{"formula": "SrCaV2O7", "sg": "C2", "xc": "DFT-HSE06", "average distance from the Sr site to its 6 nearest neighbors [Å]": 2.526}